Calculated properties

Formula & Space group & System & Functional & Remark & Energy relative to the P4/mmm ordering with 33% unlike pairs [meV atom⁻¹] \\
\hline
BaSrHf2O6 & P4/mmm & P4/mmm order with 67% unlike pairs & r²SCAN0 & doubtful: it includes the strain energy of another functional's geometry & 2.448 \\
ScBa$_{2}$BiO$_{6}$ & Fm$\bar{3}$m & P4/mmm order with 100% unlike pairs & DFT-PBEsol & - & -59.64 \\